Computed values

* BrCaH (space group P4/nmm), conduction-band electrons: HSE06 + spin-orbit coupling thermopower at 600 K for a doping level of 1e+18 cm⁻³ -625 μV/K, thermopower at 600 K for a doping level of 1e+19 cm⁻³ -427 μV/K, thermopower at 600 K for a doping level of 1e+20 cm⁻³ -236 μV/K, thermopower at 600 K for a doping level of 1e+21 cm⁻³ -82 μV/K
* ordered Bi$_2$Se$_{0.5}$S$_{2.5}$ (space group C2/m), valence-band holes: HSE06 + spin-orbit coupling thermopower at 600 K for a doping level of 1e+18 cm⁻³ -191 μV/K, thermopower at 600 K for a doping level of 1e+19 cm⁻³ 421 μV/K, thermopower at 600 K for a doping level of 1e+20 cm⁻³ 323 μV/K, thermopower at 600 K for a doping level of 1e+21 cm⁻³ 154 μV/K
* La$_2$MgO$_{12}$Sr$_2$Ti$_3$ (space group P1), valence-band holes: r2SCAN + spin-orbit coupling thermopower at 600 K for a doping level of 1e+18 cm⁻³ 762 μV/K, thermopower at 600 K for a doping level of 1e+19 cm⁻³ 564 μV/K, thermopower at 600 K for a doping level of 1e+20 cm⁻³ 367 μV/K, thermopower at 600 K for a doping level of 1e+21 cm⁻³ 185 μV/K
* AgCaSe$_3$Y (space group P2$_1$/m), conduction-band electrons: HSE06 + spin-orbit coupling thermopower at 600 K for a doping level of 1e+18 cm⁻³ -504 μV/K, thermopower at 600 K for a doping level of 1e+19 cm⁻³ -308 μV/K, thermopower at 600 K for a doping level of 1e+20 cm⁻³ -132 μV/K
* La$_2$O$_5$Ti (space group Pnma), valence-band holes: r2SCAN + spin-orbit coupling thermopower at 600 K for a doping level of 1e+18 cm⁻³ 767 μV/K, thermopower at 600 K for a doping level of 1e+19 cm⁻³ 569 μV/K, thermopower at 600 K for a doping level of 1e+20 cm⁻³ 370 μV/K, thermopower at 600 K for a doping level of 1e+21 cm⁻³ 171 μV/K
* PbSb2O6-type CaSb2O6 (space group P-31m), electrons: HSE06 + spin-orbit coupling thermopower at 600 K for a doping level of 1e+18 cm⁻³ -470 μV/K, thermopower at 600 K for a doping level of 1e+19 cm⁻³ -275 μV/K, thermopower at 600 K for a doping level of 1e+20 cm⁻³ -108 μV/K
* CaH$_4$N$_2$ (space group P2$_1$/c), conduction-band electrons: r2SCAN + spin-orbit coupling thermopower at 600 K for a doping level of 1e+18 cm⁻³ -487 μV/K, thermopower at 600 K for a doping level of 1e+19 cm⁻³ -292 μV/K, thermopower at 600 K for a doping level of 1e+20 cm⁻³ -120 μV/K
* AgO$_8$ScSe$_2$ (space group C2/m), conduction-band electrons: r2SCAN + spin-orbit coupling thermopower at 600 K for a doping level of 1e+18 cm⁻³ -583 μV/K, thermopower at 600 K for a doping level of 1e+19 cm⁻³ -388 μV/K, thermopower at 600 K for a doping level of 1e+20 cm⁻³ -214 μV/K, thermopower at 600 K for a doping level of 1e+21 cm⁻³ -84 μV/K
* F$_2$MoO$_2$ (space group Cmcm), conduction-band electrons: HSE06 + spin-orbit coupling thermopower at 600 K for a doping level of 1e+18 cm⁻³ -683 μV/K, thermopower at 600 K for a doping level of 1e+19 cm⁻³ -485 μV/K, thermopower at 600 K for a doping level of 1e+20 cm⁻³ -289 μV/K, thermopower at 600 K for a doping level of 1e+21 cm⁻³ -120 μV/K
* Ga$_3$Ge$_2$O$_{14}$Pb$_3$Sb (space group P321), valence-band holes: HSE06 + spin-orbit coupling thermopower at 600 K for a doping level of 1e+18 cm⁻³ 690 μV/K, thermopower at 600 K for a doping level of 1e+19 cm⁻³ 492 μV/K, thermopower at 600 K for a doping level of 1e+20 cm⁻³ 295 μV/K, thermopower at 600 K for a doping level of 1e+21 cm⁻³ 110 μV/K
* Bi$_4$O$_{11}$V$_2$ (space group Cm), conduction-band electrons: HSE06 + spin-orbit coupling thermopower at 600 K for a doping level of 1e+18 cm⁻³ -667 μV/K, thermopower at 600 K for a doping level of 1e+19 cm⁻³ -469 μV/K, thermopower at 600 K for a doping level of 1e+20 cm⁻³ -275 μV/K, thermopower at 600 K for a doping level of 1e+21 cm⁻³ -105 μV/K
* tetragonal Cu2HgSnTe4 (space group I-42m), hole-type charge carriers: r2SCAN + spin-orbit coupling (remark: The undoped crystal's own electrons and holes change the coefficient by 10 μV/K or more up to 10²⁰ per cm³ at 300 K, up to 10²⁰ at 600 K and up to 10²⁰ at 900 K, and the second set's often at heavier doping and lower temperature too. Those values, of which some even have their sign reversed, hang on the overlap, and on giving electrons and holes the same relaxation time. r2SCAN can close a real gap. HSE06 gives these bands a gap of 0.19 eV) thermopower at 600 K for a doping level of 1e+18 cm⁻³ -19 μV/K, thermopower at 600 K for a doping level of 1e+19 cm⁻³ -13 μV/K, thermopower at 600 K for a doping level of 1e+20 cm⁻³ 34 μV/K, thermopower at 600 K for a doping level of 1e+21 cm⁻³ 68 μV/K
* Ag$_2$BaSe$_2$SiTe$_2$ (space group C2), valence-band holes: HSE06 + spin-orbit coupling thermopower at 600 K for a doping level of 1e+18 cm⁻³ 454 μV/K, thermopower at 600 K for a doping level of 1e+19 cm⁻³ 260 μV/K, thermopower at 600 K for a doping level of 1e+20 cm⁻³ 99 μV/K
* AgF$_4$LiO$_4$V$_2$ (space group P2/c), conduction-band electrons: r2SCAN + spin-orbit coupling (remark: The electrons are so heavy that they may hop rather than move in bands, which the calculation assumes) thermopower at 600 K for a doping level of 1e+18 cm⁻³ -857 μV/K, thermopower at 600 K for a doping level of 1e+19 cm⁻³ -658 μV/K, thermopower at 600 K for a doping level of 1e+20 cm⁻³ -460 μV/K, thermopower at 600 K for a doping level of 1e+21 cm⁻³ -258 μV/K
* Ni$_9$Ti$_2$Zr (space group R-3m), valence-band holes: r2SCAN + spin-orbit coupling (remark: The undoped crystal's own electrons and holes change the coefficient by 10 μV/K or more up to 10²¹ per cm³ at 300 K, up to 10²¹ at 600 K and up to 10²¹ at 900 K, and the second set's often at heavier doping and lower temperature too. Those values, of which some even have their sign reversed, hang on the overlap, and on giving electrons and holes the same relaxation time. HSE06 gives these bands no gap) thermopower at 600 K for a doping level of 1e+18 cm⁻³ -5 μV/K, thermopower at 600 K for a doping level of 1e+19 cm⁻³ -5 μV/K, thermopower at 600 K for a doping level of 1e+20 cm⁻³ -4 μV/K, thermopower at 600 K for a doping level of 1e+21 cm⁻³ 15 μV/K
* CsCl-type CdO, conduction-band electrons: HSE06 + spin-orbit coupling thermopower at 600 K for a doping level of 1e+18 cm⁻³ -10 μV/K, thermopower at 600 K for a doping level of 1e+19 cm⁻³ -13 μV/K, thermopower at 600 K for a doping level of 1e+20 cm⁻³ -32 μV/K
* GeO$_8$Sr$_6$ (space group Fm-3m), valence-band holes: HSE06 + spin-orbit coupling thermopower at 600 K for a doping level of 1e+18 cm⁻³ 772 μV/K, thermopower at 600 K for a doping level of 1e+19 cm⁻³ 573 μV/K, thermopower at 600 K for a doping level of 1e+20 cm⁻³ 375 μV/K, thermopower at 600 K for a doping level of 1e+21 cm⁻³ 178 μV/K
* eta-TiNi3 (space group P63/mmc), holes: r2SCAN + spin-orbit coupling (remark: The undoped crystal's own electrons and holes change the coefficient by 10 μV/K or more up to 10²¹ per cm³ at 300 K, up to 10²¹ at 600 K and up to 10²¹ at 900 K, and the second set's often at heavier doping and lower temperature too. Those values, of which some even have their sign reversed, hang on the overlap, and on giving electrons and holes the same relaxation time. HSE06 gives these bands no gap) thermopower at 600 K for a doping level of 1e+18 cm⁻³ 2 μV/K, thermopower at 600 K for a doping level of 1e+19 cm⁻³ 2 μV/K, thermopower at 600 K for a doping level of 1e+20 cm⁻³ 3 μV/K, thermopower at 600 K for a doping level of 1e+21 cm⁻³ 11 μV/K
* Ba$_2$BiO$_4$ (space group P1), valence-band holes: r2SCAN + spin-orbit coupling (remark: The undoped crystal's own electrons and holes change the coefficient by 10 μV/K or more up to 10¹⁹ per cm³ at 300 K, up to 10²⁰ at 600 K and up to 10²⁰ at 900 K, and the second set's often at heavier doping and lower temperature too. Those values, of which some even have their sign reversed, hang on the gap, and on giving electrons and holes the same relaxation time. r2SCAN usually makes a gap too narrow. HSE06 gives these bands a gap of 0.59 eV) thermopower at 600 K for a doping level of 1e+18 cm⁻³ -103 μV/K, thermopower at 600 K for a doping level of 1e+19 cm⁻³ -18 μV/K, thermopower at 600 K for a doping level of 1e+20 cm⁻³ 187 μV/K, thermopower at 600 K for a doping level of 1e+21 cm⁻³ 42 μV/K
* La$_2$O$_5$S$_2$Ti$_2$ (space group I4/mmm), conduction-band electrons: r2SCAN + spin-orbit coupling (remark: The undoped crystal's own electrons and holes change the coefficient by 10 μV/K or more up to 10¹⁸ per cm³ at 900 K, and the second set's often at heavier doping and lower temperature too. Those values hang on the gap, and on giving electrons and holes the same relaxation time. r2SCAN usually makes a gap too narrow. HSE06 gives these bands a gap of 1.98 eV) thermopower at 600 K for a doping level of 1e+18 cm⁻³ -635 μV/K, thermopower at 600 K for a doping level of 1e+19 cm⁻³ -437 μV/K, thermopower at 600 K for a doping level of 1e+20 cm⁻³ -240 μV/K, thermopower at 600 K for a doping level of 1e+21 cm⁻³ -62 μV/K
* BaCaZnSb2 (space group Cmc21), electrons: HSE06 + spin-orbit coupling thermopower at 600 K for a doping level of 1e+18 cm⁻³ -298 μV/K, thermopower at 600 K for a doping level of 1e+19 cm⁻³ -265 μV/K, thermopower at 600 K for a doping level of 1e+20 cm⁻³ -104 μV/K
* In2S3 (space group I41md), holes: r2SCAN + spin-orbit coupling thermopower at 600 K for a doping level of 1e+18 cm⁻³ 720 μV/K, thermopower at 600 K for a doping level of 1e+19 cm⁻³ 522 μV/K, thermopower at 600 K for a doping level of 1e+20 cm⁻³ 326 μV/K, thermopower at 600 K for a doping level of 1e+21 cm⁻³ 140 μV/K
* CeLi$_2$P$_2$ (space group P-3m1), valence-band holes: HSE06 + spin-orbit coupling thermopower at 600 K for a doping level of 1e+18 cm⁻³ 738 μV/K, thermopower at 600 K for a doping level of 1e+19 cm⁻³ 540 μV/K, thermopower at 600 K for a doping level of 1e+20 cm⁻³ 347 μV/K, thermopower at 600 K for a doping level of 1e+21 cm⁻³ 186 μV/K
* BaAu2 (space group P6/mmm), holes: HSE06 + spin-orbit coupling thermopower at 600 K for a doping level of 1e+18 cm⁻³ -12 μV/K, thermopower at 600 K for a doping level of 1e+19 cm⁻³ -12 μV/K, thermopower at 600 K for a doping level of 1e+20 cm⁻³ -11 μV/K, thermopower at 600 K for a doping level of 1e+21 cm⁻³ -12 μV/K